DFT results

When a Cu$_\text{Ir}$ center in YIrSn in Pnma (on 1 of 8 sublattice sites) is calculated with DFT (r2SCAN), the electronic DOS in a window of about ±0.4 eV centered on the Fermi energy is 0.535 states/eV per atom.
When Na$_2$PtS$_2$ in Immm is calculated with rev-vdW-DF2 (remark: doubtful: it includes the strain energy of another functional's geometry), the enthalpy of formation is -0.92 eV/atom.
We ran r2SCAN+D3(BJ)-ATM on Y$_4$SnC$_2$Bi in P-6m2 and found that its calculated electronic band gap is 0.00 eV.
When a Zr$_\text{Sr}$ center in SrHgSn in Cmc2$_1$ (on 1 of 8 sublattice sites) is calculated with hybrid DFT (HSE06), the electronic DOS in a window of about ±0.4 eV centered on the Fermi energy is 0.277 states/eV per atom.
We ran DFT (r2SCAN) on a Ni$_\text{Ir}$ center in ZrIrP in P31m (on 1 of 9 sublattice sites) and found that its electronic DOS in a window of about ±0.4 eV centered on the Fermi energy is 0.472 states/eV per atom.
We ran r2SCAN+SOC on the (110) surface of ScAuZnIn in F-43m (9.4 Å thin film) (remark: doubtful: it includes the strain energy of another functional's geometry) and found that its specific surface energy is 0.95 J/m².
We ran hybrid DFT (HSE06) on AgCu$_2$AsS$_4$ in Pmn2$_1$ and found that its calculated electronic band gap is 1.64 eV.
When an isolated sheet of SbSeCl in P3m1 (number of layers: 1) is calculated with GW (G0W0 from PBE), the calculated electronic band gap is 2.55 eV.
When Ca$_2$Ru$_3$O$_{10}$ in C2/m is calculated with GAM, the electronic DOS in a window of about ±0.4 eV centered on the Fermi energy is 0.647 states/eV per atom.
We ran DFT (PBEsol) on a neutral Mg-on-La antisite (site 2 of 4) in MgLa9Sn2 in P4/mmm (24-atom cell, from the pure elements) and found that its formation energy E$_f$ is 0.53 eV.
When HfTa$_3$Si$_2$ in Fmm2 is calculated with AM05, the calculated electronic band gap is 0.00 eV.
When the (001) surface of Rb$_2$PdH$_2$ in I4/mmm (12.7 Å thin film) is calculated with DFT (PBEsol), the electron affinity is 0.83 eV.
When SbTe in P-3m1 is calculated with hybrid DFT (HSE06), the calculated energy gap between occupied and unoccupied states is 0.102 eV.
When a V$_\text{La}^{×}$ center (14-fold site) in La$_5$Al$_2$Sn in I4/mcm (32-atom simulation cell) is calculated with r2SCAN+SOC, the electronic DOS in a window of about ±0.4 eV centered on the Fermi energy is 0.999 states/eV per atom.
When Ti$_4$Mo$_4$C$_3$N$_5$ in P3m1 is calculated with hybrid DFT (HSE06), the electronic DOS in a window of about ±0.4 eV centered on the Fermi energy is 0.361 states/eV per atom.
When a Se$_\text{S}$ center (site 1 of 4) in In$_3$GaS$_4$ in P2/m (on 1 of 16 sublattice sites) is calculated with DFT (r2SCAN), the substitution energy E$_{sub}$ is 0.20 eV.
When BaSrZn$_2$ in R3m is calculated with r2SCAN+SOC, the electronic DOS in a window of about ±0.4 eV centered on the Fermi energy is 0.932 states/eV per atom.
When Mg$_3$Ir$_2$Cu in Cmmm is calculated with hybrid DFT (HSE06), the electronic DOS in a window of about ±0.2 eV centered on the Fermi energy is 0.168 states/eV per atom.
When the (110) surface of MgSc2Fe in P4/mmm (8.8 Å film) is calculated with MS1, the electronic DOS in a window of about ±0.2 eV centered on the Fermi energy is 1.063 states/eV per atom.
We ran DFT (r2SCAN) on MgPb$_7$S$_8$ in C2/m and found that its calculated electronic band gap is 0.96 eV.
When an In substitutional on Ru (In_Ru) in Ba₂LaRuO₆ in No. 148 (substituted fraction x = 1/4) is calculated with MACE-MPA-0 (machine-learned potential) (remark: not the ground state), the substitution energy E$_{sub}$ is 0.29 eV.
We ran PET-OMat-S (machine-learned potential) on a Sn$_\text{In}$ center (site 1 of 5) in In$_5$AlAs$_2$Sb$_4$ in Pm (on 1 of 10 sublattice sites) and found that its substitution energy E$_{sub}$ is 0.39 eV.
We ran DFT (r2SCAN) on an In$_\text{i}^{×}$ center in Zr$_2$Rh$_2$In in P4/mbm (30-atom supercell, elemental reference states) (remark: doubtful) and found that its formation energy E$_f$ is 2.27 eV.
When GeCr$_2$VSe$_4$S$_2$ in P1 is calculated with DFT (PBEsol), the net magnetization is 0.73 μ_B/atom.
We ran GW (G0W0 from HSE06) on a B$_\text{C}$ center in monoclinic barium carbonate (on 1 of 8 sublattice sites) (remark: doubtful) and found that its calculated widest DOS gap near the Fermi level E$_F$ is 4.066 eV.
We ran MACE-MPA-0 (machine-learned potential) on the (100) surface of Ba$_2$AgSbO$_6$ in I4/m (5.6 Å thin film) and found that its specific surface energy is 0.61 J/m².
We ran PET-OMat-S (machine-learned potential) on HgSn$_3$SbAs in P2$_1$/m and found that its V/N is 28.0 A^3/atom.
When the (110) surface of Ta$_2$MoGa in P4/mmm (4.7 Å thin film) is calculated with DFT (PBEsol), the E$_{vac}$ − E$_F$ is 4.92 eV.
When Bi$_3$SbS$_2$Se$_4$ in Pm is calculated with rVV10, the Voigt–Reuss–Hill shear modulus is 21.77 GPa, the Young's modulus (Voigt–Reuss–Hill average) is 54.76 GPa, the highest phonon frequency at q = 0 for the cell used in the calculation is 206.7 1/cm, the energy of mixing ΔE$_{mix}$ (reference states: Bi$_2$SSe$_2$ and Sb$_2$SSe$_2$, both in space group R-3m) is 0.723 meV atom⁻¹ and the Poisson's ratio (Hill) is 0.258.
We ran hybrid DFT (HSE06) on Hf4Ti4Al15Ga in P1 (middle pair) and found that its electronic DOS in a window of about ±0.4 eV centered on the Fermi energy is 0.248 states/eV per atom.
When Lu substituting for Y in Y2Co3ZnGe4 in C222 (1 in 6) is calculated with AM05, the electronic DOS in a window of about ±0.4 eV centered on the Fermi energy is 0.740 states/eV per atom, the spin polarization near E$_F$ is -13.63 % and the highest spin moment of any atom is 0.664 μB.
When NbWCr$_2$ in P4/mmm is calculated with hybrid DFT (HSE06), the electronic DOS in a window of about ±0.4 eV centered on the Fermi energy is 0.528 states/eV per atom.